Computed values

PBE0-D3(BJ) gives gaseous [Sb(OiPr)3]2 a dipole moment of 0.03 D, a HOMO energy of -6.94 eV, a calculated HOMO-LUMO gap of 6.50 eV, a zero-point energy of 1548.0 kJ/mol, a standard entropy at 298 K of 938 J/(mol K) and a harmonic wavenumber of the strongest infrared band of 1147 cm-1.
scalar-relativistic r²SCAN predicts that the silicon–copper neutral-atom pair in isolation (lowest electronic state found, positive if the Cu end is positive) has a dipole moment (0.2 Å apart) of 0.34 D, a dipole moment (0.25 Å apart) of -4.95 D, a dipole moment (0.3 Å apart) of -4.47 D, a dipole moment (0.35 Å apart) of -1.15 D, a dipole moment (0.4 Å apart) of 0.50 D and a dipole moment (0.45 Å apart) of 1.95 D.
ωB97M-V without VV10//ωB97X-D3(BJ) predicts that gaseous InCl3(PH3) (name: trichloro(phosphine)indium) has a dipole moment of 5.90 D.
PBE0-D3(BJ) predicts that gaseous SnCl3 has a dipole moment of 1.97 D, a HOMO energy of -7.72 eV, a calculated HOMO-LUMO gap of 2.65 eV, a zero-point energy of 8.3 kJ/mol, a standard entropy at 298 K of 348 J/(mol K) and a harmonic wavenumber of the strongest infrared band of 366 cm-1.
rev-vdW-DF2 predicts that gaseous CuC10H20N2Se4, the monomer of Cu2(C5H10NSe2)4 (C5H10NSe2 has SMILES CCN(CC)C(=[Se])[Se-]) (from the crystal with space group P21/c, 2 formula units per primitive cell) has a dipole moment of 0.11 D.
ωB97M-V without VV10//ωB97X-D3(BJ) predicts that gaseous SiF2(OH) (name: difluoro(hydroxo)silicon) has a dipole moment of 2.39 D.
rev-vdW-DF2 predicts that gaseous Cr2F4O4, the dimer of CrO2F2 (from the crystal with space group P21/c, 4 formula units per primitive cell) (remark: the crystal's bond lengths may be wrong, to judge by measurements) has a dipole moment of 0.00 D and a lowest harmonic wavenumber of 32 cm-1.
scalar-relativistic r²SCAN predicts that an isolated pair of neutral Ga and W atoms (lowest electronic state found, positive if the W end is positive) has a dipole moment (1.4 Å apart) of 2.43 D, a dipole moment (1.5 Å apart) of 2.15 D, a dipole moment (1.6 Å apart) of 1.82 D, a dipole moment (1.8 Å apart) of 1.08 D, a dipole moment (2 Å apart) of 1.28 D and a dipole moment (2.2 Å apart) of 1.35 D.
scalar-relativistic r²SCAN predicts that an isolated pair of neutral Fe and Hg atoms (lowest electronic state found, positive if the Hg end is positive) has a dipole moment (2.4 Å apart) of 0.46 D and a dipole moment (2.6 Å apart) of 1.10 D.
scalar-relativistic r²SCAN gives the nitrogen–oxygen neutral-atom pair in isolation (lowest electronic state found, positive if the O end is positive) a dipole moment (0.05 Å apart) of -0.08 D, a dipole moment (0.07 Å apart) of -0.17 D, a dipole moment (0.1 Å apart) of -0.32 D, a dipole moment (0.125 Å apart) of -0.42 D, a dipole moment (0.15 Å apart) of -0.18 D and a dipole moment (0.2 Å apart) of -0.32 D.
ωB97M-V without VV10//ωB97X-D3(BJ) gives gaseous (CH2SiH2)2 (name: 1,3-disilacyclobutane) a dipole moment of 0.39 D and a mean static electronic polarizability of 11.3 Å³.
ωB97M-V without VV10//ωB97X-D3(BJ) predicts that gaseous Al(O2CH)3 (name: tris(formato)aluminium) has a dipole moment of 0.00 D.
ωB97M-V without VV10//ωB97X-D3(BJ) gives gaseous SnF4(py) (name: tetrafluoro(pyridine)tin) a dipole moment of 9.46 D.
ωB97M-V without VV10//ωB97X-D3(BJ) predicts that gaseous CH2(SiMe3)2 (name: bis(trimethylsilyl)methane) has a dipole moment of 0.14 D and a mean static electronic polarizability of 20.6 Å³.
PBE0-D3(BJ) gives gaseous ReBr3 a dipole moment of 0.76 D, a HOMO energy of -6.72 eV, a calculated HOMO-LUMO gap of 2.96 eV, a zero-point energy of 5.8 kJ/mol, a standard entropy at 298 K of 390 J/(mol K) and a harmonic wavenumber of the strongest infrared band of 289 cm-1.
ωB97M-V without VV10//ωB97X-D3(BJ) gives gaseous SbF (name: antimony monofluoride) a dipole moment of 2.39 D.
ωB97M-V without VV10//ωB97X-D3(BJ) predicts that gaseous GeMe3(CF3) (name: trimethyl(trifluoromethyl)germane) has a dipole moment of 3.18 D.
ωB97M-V without VV10//ωB97X-D3(BJ) predicts that gaseous AsMe2Ph (name: dimethyl(phenyl)arsine) has a dipole moment of 0.90 D.
scalar-relativistic r²SCAN gives the sodium–barium neutral-atom pair in isolation (lowest electronic state found, positive if the Ba end is positive) a dipole moment (1.1 Å apart) of 3.70 D, a dipole moment (1.2 Å apart) of 3.44 D, a dipole moment (1.3 Å apart) of 3.34 D, a dipole moment (1.4 Å apart) of 3.32 D, a dipole moment (1.5 Å apart) of 3.32 D and a dipole moment (1.6 Å apart) of 2.75 D.
ωB97M-V without VV10//ωB97X-D3(BJ) predicts that gaseous Te2 (name: ditellurium) has a dipole moment of 0.01 D.
PBE0-D3(BJ) predicts that gaseous Al(OSiMe3)3 has a dipole moment of 1.07 D, a HOMO energy of -7.85 eV, a calculated HOMO-LUMO gap of 7.20 eV, a zero-point energy of 912.3 kJ/mol, a standard entropy at 298 K of 756 J/(mol K) and a harmonic wavenumber of the strongest infrared band of 1074 cm-1.
scalar-relativistic r²SCAN predicts that the rhodium–cadmium neutral-atom pair in isolation (lowest electronic state found, positive if the Cd end is positive) has a dipole moment (0.35 Å apart) of 0.28 D, a dipole moment (0.4 Å apart) of -1.47 D, a dipole moment (0.45 Å apart) of -1.43 D, a dipole moment (0.5 Å apart) of -1.97 D, a dipole moment (0.6 Å apart) of -1.43 D and a dipole moment (0.7 Å apart) of -1.14 D.
PBE0-D3(BJ) predicts that gaseous NHF2 has a dipole moment of 1.88 D, a HOMO energy of -8.90 eV, a calculated HOMO-LUMO gap of 8.67 eV, a zero-point energy of 52.2 kJ/mol, a standard entropy at 298 K of 252 J/(mol K) and a harmonic wavenumber of the strongest infrared band of 944 cm-1.
scalar-relativistic r²SCAN predicts that an isolated pair of neutral Cu and Lu atoms (lowest electronic state found, positive if the Lu end is positive) has a dipole moment (1.4 Å apart) of 4.26 D, a dipole moment (1.5 Å apart) of 4.33 D, a dipole moment (1.6 Å apart) of 2.42 D, a dipole moment (1.8 Å apart) of 2.52 D, a dipole moment (2 Å apart) of 0.49 D and a dipole moment (2.2 Å apart) of 0.67 D.
PBE0-D3(BJ) gives gaseous MgFCl a dipole moment of 0.07 D, a HOMO energy of -9.04 eV, a calculated HOMO-LUMO gap of 7.25 eV, a zero-point energy of 8.8 kJ/mol, a standard entropy at 298 K of 265 J/(mol K) and a harmonic wavenumber of the strongest infrared band of 136 cm-1.
ωB97M-V without VV10//ωB97X-D3(BJ) predicts that gaseous AsO (name: arsenic monoxide) has a dipole moment of 2.81 D.
ωB97X-D3(BJ) gives gaseous triplet Rh(NH2)2Cl(PF3)2 (remark: a species has a lower, rearranged form; a species is a high-lying triplet, not what would really form) a dipole moment of 4.11 D.
ωB97M-V without VV10//ωB97X-D3(BJ) predicts that gaseous ZnCl(OPh) (name: chloro(phenoxo)zinc) has a dipole moment of 0.47 D.
PBE0-D3(BJ) gives gaseous MoO2I a dipole moment of 2.26 D, a HOMO energy of -7.45 eV, a calculated HOMO-LUMO gap of 3.51 eV, a zero-point energy of 17.2 kJ/mol and a standard entropy at 298 K of 340 J/(mol K).
scalar-relativistic r²SCAN gives the lithium–boron neutral-atom pair in isolation (lowest electronic state found, positive if the B end is positive) a dipole moment (0.05 Å apart) of -0.05 D, a dipole moment (0.07 Å apart) of -0.11 D, a dipole moment (0.1 Å apart) of -0.23 D, a dipole moment (0.125 Å apart) of -0.36 D, a dipole moment (0.15 Å apart) of -0.50 D and a dipole moment (0.2 Å apart) of -0.78 D.
ωB97M-V without VV10//ωB97X-D3(BJ) gives gaseous ZnF2 (name: zinc difluoride) a dipole moment of 0.00 D.
scalar-relativistic r²SCAN predicts that the titanium–rhenium neutral-atom pair in isolation (lowest electronic state found, positive if the Re end is positive) has a dipole moment (0.3 Å apart) of -0.48 D, a dipole moment (0.35 Å apart) of 0.51 D, a dipole moment (0.4 Å apart) of 1.22 D, a dipole moment (0.45 Å apart) of -1.62 D, a dipole moment (0.5 Å apart) of 3.08 D and a dipole moment (0.6 Å apart) of -1.00 D.